First-principles data

the aqueous cleavage of the Ge-Ge bond of Ge(GeH3)3-GeH3 (a cluster model of germanium) by water, 3 further explicit waters, in pure water, direct path with no adduct by ωB97M-V/SMD//B3LYP-D4 (remark: this method missed its lab check; no saddle was found, so a constrained structure stands in for it) → G_rel of TS1 (Ge-O formation, Ge-Ge scission, H transfer, T = 25 °C, isolated reactants as zero) 184.3 kJ/mol
Si–O bond cleavage in SiF3-OSi(OSiH3)3 (a cluster model of SiO2) by H3PO4 in aqueous solution, associative pathway, 3 additional explicit waters, etchant concentration 1 mol/L by PBE0-D3(BJ)/SMD//B3LYP-D4 (remark: this method missed its lab check; in ωB97M-V/SMD it lies below a neighboring minimum, so is no barrier from that side) → G(TS1) − G(separated reactants) for Si–O formation at 25 °C 19.9 kJ/mol, relative Gibbs energy of TS2 (hydrogen transfer, 25 °C, separated reactants as zero) 34.8 kJ/mol
neutral aqueous hydrolysis of Si(OH)3–GeH3 (a cluster mimicking SiGe) at the Si–Ge bond, 3 additional explicit water molecules, pure water, associative mechanism by ωB97M-V/C-PCM//B3LYP-D4 (remark: this method missed its lab check; in ωB97M-V/SMD it lies below a neighboring minimum, so is no barrier from that side) → G(TS1) − G(separated reactants) for Si–O formation at 25 °C 52.9 kJ/mol, Gibbs free energy of TS3 (H transfer) relative to the separated reactants at 25 °C 45.9 kJ/mol
Ge–Si bond cleavage in Ge(SiH3)(OH)2-SiH3 (a cluster model of SiGe) by HF in aqueous solution, associative pathway, 3 additional explicit waters, etchant concentration 1 mol/L by DLPNO-CCSD(T)/CBS//B3LYP-D4 plus ωB97M-V/SMD solvation (remark: this method missed its lab check; in ωB97M-V/SMD it lies below a neighboring minimum, so is no barrier from that side) → free energy of TS1 with respect to the isolated reactants at 25 °C (Ge–F formation with 2 H transfers) 59.2 kJ/mol, Gibbs free energy change at 25 °C from the separated reactants to the third transition state (2 H transfers) 151.5 kJ/mol
aqueous Ge-Si scission with OH⁻ as the etching species (GeF3-SiH3 cluster for SiGe), associative pathway, 3 additional explicit waters, etchant concentration 1 mol/L by LC-ωPBE-D3(BJ)/SMD//B3LYP-D4 (remark: this method missed its lab check; no saddle was found, so a constrained structure stands in for it; in ωB97M-V/SMD it lies below a neighboring minimum, so is no barrier from that side) → Gibbs free energy of the first transition state (Ge-O bond formation and H transfer) relative to the separated reactants at 25 °C 35.8 kJ/mol
aqueous cleavage of the Si-O bond of Si(CH3)(OH)2-OSiH3 (a cluster model of a low-k organosilicate) by water (helped by H2PO4⁻), associative pathway, 3 additional explicit waters, etchant concentration 1 mol/L by ωB97M-V/SMD//B3LYP-D4 (remark: this method missed its lab check; in ωB97M-V/SMD it lies below a neighboring minimum, so is no barrier from that side) → Gibbs free energy of the first transition state (Si-O bond formation and H transfer) relative to the separated reactants at 25 °C 70.7 kJ/mol, free energy of the second transition state (Si–O bond breaking and hydrogen transfer) with respect to the isolated reactants at 25 °C 80.6 kJ/mol
the aqueous oxidation of the Ge-H bond of Ge(GeH3)F2-H (a cluster model of germanium) by HO2⁻, 3 further explicit waters, etchant at 1 mol/L, multistep oxidation by ωB97M-V/SMD//B3LYP-D4 (remark: this method missed its lab check; no saddle was found, so a constrained structure stands in for it) → G(TS1) − G(separated reactants) for Ge–O formation at 25 °C 19.3 kJ/mol
Ga–P bond cleavage in Ga(OH)2(H2O)-PH2 (a cluster model of GaP) by HCl in aqueous solution, route starting with metal binding of the new group, in 1 M pre-associated etchant with 3 extra explicit solvent waters by LC-ωPBE-D3(BJ)/SMD//B3LYP-D4 (remark: this method missed its lab check; the vibrations don't confirm a saddle; includes the metal's uptake of water; the metal may hold too few waters) → G(TS1) − G(separated reactants) for Ga–Cl formation at 25 °C -9.0 kJ/mol
Si–O bond cleavage in Si(OSiH3)2F-OSiH3 (a cluster model of SiO2) by HCl in aqueous solution, reactants plus 3 explicit H2O, preformed etchant complex conc. 1 M, associative mechanism by PBE0-D3(BJ)/SMD//B3LYP-D4 (remark: this method missed its lab check; in ωB97M-V/SMD it lies below a neighboring minimum, so is no barrier from that side) → G(TS1) − G(separated reactants) for Si–Cl formation at 25 °C 81.6 kJ/mol
reaction in which aqueous peracetic acid oxidizes the germanium–hydrogen bond of the GeH(SiH3)F-H cluster model for SiGe, with 3 extra water molecules treated explicitly, 1 mol L⁻¹ etchant, oxidation via a multistep mechanism by PBE0-D3(BJ)/SMD//B3LYP-D4 (remark: this method missed its lab check; no saddle was found, so a constrained structure stands in for it) → G(TS1) − G(separated reactants) for Ge–O formation at 25 °C 27.0 kJ/mol
Si–O bond cleavage in SiF3-OSi(OH)3 (a cluster model of SiO2) by H2SO4 in aqueous solution, reactants plus 3 explicit H2O, preformed etchant complex conc. 1 M, associative mechanism by LC-ωPBE-D3(BJ)/SMD//B3LYP-D4 (remark: this method missed its lab check; no saddle was found, so a constrained structure stands in for it) → G(TS1) − G(separated reactants) for Si–O formation at 25 °C 41.1 kJ/mol
aqueous Si–N bond cleavage in Si(NH2)F2-N(SiH3)2 (Si3N4 cluster model) by H2O with the assistance of H3PO4, associative pathway, 3 additional explicit waters, etchant concentration 1 mol/L by r²SCAN-D4/SMD//B3LYP-D4 (remark: this method missed its lab check; in ωB97M-V/SMD it lies below a neighboring minimum, so is no barrier from that side) → G(TS1) − G(separated reactants) for Si–O formation at 25 °C 32.0 kJ/mol, relative Gibbs energy of TS2 (hydrogen transfer, 25 °C, separated reactants as zero) -2.3 kJ/mol